Compound & Case & Functional & Remark & Result \\
\hline
Si substituting for Ni at the coincidence interface of Si-terminated NiSi2(111) with O-terminated α-quartz SiO2(0001) & most compressed Ni site, 0.88 nm² per antisite atom, 7:4 surface-cell supercell match, 19.1° in-plane twist, strain of 2.4% and 2.4% applied to SiO$_{2}$ & r2SCAN & not checked against measurements; an idealized interface, with no sites tried inside the SiO2; the partner has distorted & segregation energy relative to a substitutional site in bulk NiSi$_{2}$ (negative = favorable segregation) 0.07 eV \\
substitutional Cl at the Ni site of the Si-terminated NiSi$_{2}$(111)/N-terminated TiN(111) coincident-site heterointerface & solute coverage 1 atom per 0.88 nm², 7:12 coincidence cell, 10.9° rotation, TiN strained -2.8% and -2.8% & RPBE & not checked against measurements; an idealized interface, with no sites tried inside the TiN & impurity segregation energy at the most favourable site with respect to a substitutional lattice site in bulk NiSi$_{2}$ (negative = exothermic) -3.44 eV \\
Cu substituting for Ni at the Σ5 (310)[001] symmetric tilt grain boundary in fluorite NiSi2 & substituting on the most compressed Ni site, one solute atom per 0.92 nm² & r2SCAN & not checked against measurements & segregation energy relative to a substitutional site in bulk NiSi$_{2}$ (negative = favorable segregation) -0.32 eV \\
Sb incorporated on the Si sublattice at the NiSi$_{2}$/3C-SiC coincidence interface (both crystals (111)-oriented and Si-terminated) & solute coverage 1 atom per 1.13 nm², 9:13 coincidence cell, 13.9° rotation, SiC strained 2.9% and 2.9% & RPBE & not checked against measurements; an idealized interface, with no sites tried inside the SiC & impurity segregation energy at the most favourable site with respect to a substitutional lattice site in bulk NiSi$_{2}$ (negative = exothermic) -0.75 eV \\